DFT results

With r2SCAN, we obtain for Ba5Rh2Au [I4/mcm] an ε_1 at 633 nm of -1.3 and an imaginary permittivity ε″ at 633 nm of 17.
Calculations on Sr2Pd6GaAs [R-3m] with r2SCAN yield an arsenic 4s occupation number per atom of 1.5, an occupied As 4s band center relative to the Fermi level of -12.05 eV, an arsenic 4p occupation number per atom of 3.8 and an occupied As 4p band center relative to the Fermi level of -3.81 eV.
Calculations on Ba4AsSBr2 [P2/m] with r2SCAN+rVV10 yield a Drude plasma frequency of 2.84 eV, an rms electron group velocity at E_F of 5.97 ×10⁵ m/s, an electrical resistivity times electron MFP of 36.7 ×10⁻¹⁶ Ω m², a smallest principal plasma frequency of 2.80 eV, a maximum Drude plasma frequency of 2.86 eV and a ρλ along the most favorable axis of 36.0 ×10⁻¹⁶ Ω m².
With r2SCAN, we obtain for Nb2Zn3Al [R-3m] a mean Bader basin volume V_Bader of Nb of 17.1 Å3, a mean Bader basin volume V_Bader of Zn of 15.2 Å3 and a mean Bader basin volume V_Bader of Al of 10.1 Å3.